crystal	space group	case	functional	result
Al₅Sb₃Te₃	#25	-	r²SCAN	volume 31.1 Å³ per atom
N₃SO₂F	#9	As_S defect	the study of a defect (r²SCAN+rVV10, along one configuration coordinate)	width of the defect's emission band at half its height, at 300 K 0.67 eV; defect's Huang-Rhys factor 14.1